First-principles data

Crystal	System	Functional	Remark	Bader charge of the reacting Ti atom at the transition state [e]	Bader charge of the reacting C atom at the transition state [e]	Bader charge of the reacting H atom at the transition state [e]
clean TiN(100) surface	reaction Ru(EtCp)2 → C14H17Ru* + H* (by C-H scission, on the surface's metal atoms; Ru(EtCp)2 = bis(ethylcyclopentadienyl)ruthenium) at a full inhibitor layer of hexamethyldisilazane (bound by SiMe3(NHSiMe3) → Si2C6H18N* + ½ H2; 1.7 per nm²), surface cell area 1.78 nm²	r2SCAN+rVV10	its electronic state is in doubt	1.87	-0.35	-0.21